Simulation summary

PET-OMat-S (machine-learned potential) gives LiMg₄B₃N₆ (space group Im3̄m) a GH of 50.81 GPa, a Young's modulus (Voigt–Reuss–Hill average) of 129.3 GPa, an elastic modulus C11 of 199.0 GPa, an elastic modulus C12 of 42.64 GPa, an elastic modulus C44 of 37.82 GPa and a highest Γ-point phonon frequency of the simulation cell of 1858 cm-1.

PBEsol predicts that CdTe (cadmium telluride) has a GH of 13.89 GPa, a Young's modulus (Voigt–Reuss–Hill average) of 37.48 GPa, an elastic modulus C11 of 52.59 GPa, an elastic modulus C12 of 35.91 GPa, an elastic modulus C44 of 19.55 GPa and a Poisson's ratio (Voigt–Reuss–Hill average) of 0.349. In experiments on it, the shear modulus is 14.2 GPa, the Young's modulus is 36.5 GPa (polycrystal, 298 K, hot-pressed), the C11 is 53.5 GPa (cubic), the C12 is 36.81 GPa (zincblende, 298 K), the C44 is 19.9 GPa (cubic, single crystal) and the Poisson's ratio is 0.41 (zincblende).

PBEsol+U gives the (0001) surface of corundum V2O3 (space group R-3c) (9.5 Å film) (remark: doubtful: the run may have ended in a false, metastable or unconverged electronic or spin state) an E_vac − EF of 2.84 eV. In experiments on V2O3 (R-3c), the work function is 4.9 eV (photoemission spectroscopy).

PBE gives the (100) surface of Ni2GeSi (space group Pmn21) (6.7 Å film) an E_vac − EF of 4.74 eV.

PET-OMAD-S+D3(BJ) (machine-learned potential) gives a neutral S monovacancy (V_{S}) in tungstenite (WS₂) (space group P6₃/mmc) (in the tungsten-rich limit, using a cell of 24 atoms) a formation energy E_f of 2.17 eV.

PBEsol gives a (001) film of MoCo2B4 (about 12 Å thick, with Ni for the outermost Co) an avg. NN distance rNN of 1.920 Å, a vertical distance between the top and bottom atoms of 10.64 Å and a first-neighbor distance from a substitutional site to the film's host atoms of 1.987 Å.

MACE-MPA-0 (machine-learned potential) predicts that RbNaTa₄O₁₂ (rubidium sodium tantalum oxide) (space group F4̄3m) has a volume of 16.6 A^3/atom.

PBEsol gives a (1 0 0)-oriented surface of intermetallic Cu₃Sn (space group Pmmn) (6.5 Å thick film) a DOS near EF (about ±0.2 eV) of 0.381 states/eV per atom.

PBE gives TiCrC₂ (titanium chromium carbide) (space group R3̄m) (remark: doubtful; without LO-TO splitting) a top zone-centre optical mode of 716 cm-1.

PBE gives cristobalite SiO₂ (space group P4₁2₁2) (remark: doubtful: it includes the strain energy of another functional's geometry) a ΔHf of -2.79 eV per atom. In experiments on it, the formation enthalpy is -909.5 kJ/mol, or -3.142 eV/atom (α-cristobalite, 298 K).

r2SCAN+D3(BJ) gives a 2D sheet of NbMoSe₄ (niobium molybdenum selenide) (space group Cm) (2 layers thick) an avg. NN distance rNN of 2.547 Å, a vertical distance between the top and bottom atoms of 9.720 Å and an average interlayer distance d of 6.361 Å.

r²SCAN predicts that the (010) surface of ScAl5N6 (space group C2/m) (13.2 Å film) has a calculated direct gap Eg,dir of 1.309 eV.